We ran PBE+D3(BJ) on ordered AlTe0.5Se0.25S0.25 (P3m1) and found that its crystal density is 3.711 g cm⁻³, its average nearest-neighbor distance is 2.518 Å, its cell parameter a is 3.857 Å and its average of the 4 shortest interatomic distances from the Al site is 2.541 Å.
When SiAl6 (C2/m) is calculated with PBEsol, the crystal density is 2.848 g cm⁻³, the average nearest-neighbor distance is 2.784 Å, the cell parameter a is 9.311 Å, the length of lattice vector b is 2.820 Å, the c lattice constant is 8.485 Å and the β (conventional cell) is 95.99 degrees.
When CuBiTe2 (R3m) is calculated with PBE, the crystal density is 6.501 g cm⁻³, the average nearest-neighbor distance is 2.747 Å, the cell parameter a is 4.474 Å, the c lattice constant is 23.32 Å and the average distance from the Te site to its first coordination shell is 2.828 Å.
When unstrained NiSi (B31 (MnP type), Pnma) is measured, the density is 5.86 g/cm³. We ran PBEsol on B20 NiSi (P213) (-1% uniaxial strain along [001]) and found that its crystal density is 6.469 g cm⁻³, its average nearest-neighbor distance is 2.341 Å, its shortest Si nearest-neighbour distance is 2.341 Å, its longest Si–neighbour distance in the first coordination sphere is 2.425 Å and its mean lateral strain ε_lat is 0.429 %.
We ran PBE on Sn6C5Ge (Cm) and found that its crystal density is 6.412 g cm⁻³, its average nearest-neighbor distance is 2.243 Å, its cell parameter a is 16.29 Å, its length of lattice vector b is 3.682 Å, its c lattice constant is 7.494 Å and its β (conventional cell) is 103.3 degrees.
We ran PBEsol on Cs2PbGeBr6 (P4/mmm) and found that its crystal density is 4.626 g cm⁻³, its average nearest-neighbor distance is 3.033 Å, its cell parameter a is 5.703 Å, its c lattice constant is 22.62 Å and its average of the 6 shortest interatomic distances from the Pb site is 2.887 Å.
When Si3C2Ge (P3m1) is calculated with PBEsol, the crystal density is 3.863 g cm⁻³ and the shortest Si nearest-neighbour distance is 1.868 Å.
We ran PBEsol on BaVSe3 (P63/mmc) (ferromagnetic (0001) planes stacked antiferromagnetically) and found that its crystal density is 5.970 g cm⁻³ and its average nearest-neighbor distance is 2.683 Å.
When Pb2SnTiO6 (Fm-3m) (-0.75% biaxial strain in the (001) plane) is calculated with PBEsol, the crystal density is 8.888 g cm⁻³, the average nearest-neighbor distance is 2.124 Å, the shortest Pb nearest-neighbour distance is 2.805 Å, the longest Pb–neighbour distance in the first coordination sphere is 2.824 Å and the (001) out-of-plane strain is 0.603 %.
We ran PBE on CaPbAl4Te8 (P422) and found that its crystal density is 5.010 g cm⁻³, its average nearest-neighbor distance is 2.765 Å, its cell parameter a is 8.215 Å, its c lattice constant is 6.757 Å and its average of the 8 shortest interatomic distances from the Ca site is 3.440 Å.
When ordered MgSe0.75S1.25 (P1) is calculated with r²SCAN, the crystal density is 3.099 g cm⁻³, the average nearest-neighbor distance is 2.329 Å, the cell parameter a is 4.021 Å, the length of lattice vector b is 7.003 Å, the c lattice constant is 9.695 Å and the average of the 8 shortest interatomic distances from the Mg site is 2.977 Å.
We ran LDA on YScGaN3 (P3m1) and found that its crystal density is 6.002 g cm⁻³, its average nearest-neighbor distance is 2.220 Å, its cell parameter a is 3.207 Å, its c lattice constant is 7.628 Å and its average of the 6 shortest interatomic distances from the Ga site is 2.180 Å.
When TaCrH (Amm2) is calculated with PBEsol, the crystal density is 12.45 g cm⁻³, the average nearest-neighbor distance is 1.867 Å, the cell parameter a is 4.199 Å, the length of lattice vector b is 3.221 Å, the c lattice constant is 4.615 Å and the average of the 3 shortest interatomic distances from the Cr site is 1.716 Å.
In the lab, Ni2Ge (P63/mmc) shows a = 3.934, c = 5.056 Å (B8_1). We ran PBEsol on Ni2Ge (P63/mmc) and found that its crystal density is 9.201 g cm⁻³, its average nearest-neighbor distance is 2.365 Å, its cell parameter a is 3.974 Å, its c lattice constant is 5.014 Å and its average distance from the Ni site to its first coordination shell is 2.559 Å.
When TaMoIrAg (Pmm2) is calculated with LDA, the crystal density is 15.62 g cm⁻³, the average nearest-neighbor distance is 2.756 Å, the cell parameter a is 2.782 Å, the length of lattice vector b is 4.482 Å, the c lattice constant is 4.918 Å and the average of the 12 shortest interatomic distances from the Ta site is 2.793 Å.
In the lab, BaSnS3 (monoclinic) shows a density of 4.14 g/cm³ (experimental). When BaSnS3 (R3m) is calculated with PBE, the crystal density is 4.393 g cm⁻³, the average nearest-neighbor distance is 2.852 Å, the cell parameter a is 4.199 Å, the c lattice constant is 26.16 Å and the average of the 6 shortest interatomic distances from the Ba site is 3.141 Å.
When ordered K0.4Na0.6F (I4/mmm) is calculated with PBEsol, the crystal density is 2.632 g cm⁻³, the average nearest-neighbor distance is 2.324 Å, the cell parameter a is 3.541 Å, the c lattice constant is 24.38 Å and the average of the 6 shortest interatomic distances from the F site is 2.482 Å.
When ZnCl2 (phase not stated) is measured, the density is 2.907 g/cm³ (298 K). We ran PBEsol on ZnCl2 (Pnnm) and found that its crystal density is 3.717 g cm⁻³, its average nearest-neighbor distance is 2.389 Å, its cell parameter a is 5.694 Å, its length of lattice vector b is 6.067 Å, its c lattice constant is 3.525 Å and its average of the 6 shortest interatomic distances from the Zn site is 2.455 Å.
We ran PBEsol on CrMnSi2 (Pmn21) and found that its crystal density is 5.858 g cm⁻³, its average nearest-neighbor distance is 2.305 Å, its cell parameter a is 3.892 Å, its length of lattice vector b is 5.272 Å, its c lattice constant is 4.506 Å and its average of the 15 shortest interatomic distances from the Cr site is 2.719 Å.
We ran PBE+D3(BJ) on NiOsCl6 (C2) and found that its crystal density is 4.339 g cm⁻³, its average nearest-neighbor distance is 2.339 Å, its cell parameter a is 6.007 Å, its length of lattice vector b is 10.40 Å, its c lattice constant is 5.988 Å and its β (conventional cell) is 109.2 degrees.
Measurements on FeSi (P213) find a density of 6.1 g/cm³ (cubic, 298 K) and a = 4.49 Å (B20, powder, mechanically alloyed, formed alongside B2 Fe(Al,Si)). We ran PBEsol on epsilon-FeSi (P213) and found that its crystal density is 6.517 g cm⁻³, its average nearest-neighbor distance is 2.260 Å, its cell parameter a is 4.406 Å and its average of the 4 shortest interatomic distances from the Fe site is 2.286 Å.
When AlBN2 (R3m) is calculated with PBEsol, the crystal density is 3.322 g cm⁻³, the average nearest-neighbor distance is 1.642 Å, the cell parameter a is 2.849 Å, the c lattice constant is 14.04 Å and the average of the 4 shortest interatomic distances from the Al site is 1.828 Å.
We ran PBEsol on ordered Ta0.5Nb0.5Sb (P1) (Cm ordering) and found that its crystal density is 10.39 g cm⁻³ and its average nearest-neighbor distance is 2.772 Å.
When NbC (cubic, Fm-3m) is measured, the density is 7.82 g/cm³ (298 K). We ran PBE on NbC (P3m1) and found that its crystal density is 6.378 g cm⁻³, its average nearest-neighbor distance is 2.101 Å, its cell parameter a is 3.619 Å, its c lattice constant is 12.04 Å and its average of the 4 shortest interatomic distances from the Nb site is 2.126 Å.